Computed values

[HLE16] C₁₂H₁₄N₄O₂ in P2₁/c, monoclinic, under an applied pressure of 6 GPa: m_e* = 2.66 m_e